crystal	case	theory	remark	Ni-O distance (breaking bond) [Å]	Ni-O Mayer bond order (breaking bond)	Si-Si distance (breaking bond) [Å]	Si-Si Mayer bond order (breaking bond)	Ni-Si distance (forming bond) [Å]	Ni-Si Mayer bond order (forming bond)
transition state of the gas-phase silylation Ni(dmap)2 + Si2H6 → Ni(SiH3)(dmap) + SiH3OCH(CH2N(CH3)2)(CH3)	singlet path; dmap: 1-dimethylamino-2-propoxide	ωB97X-D3(BJ)	spin-contaminated	1.93	0.83	2.47	0.76	2.57	0.34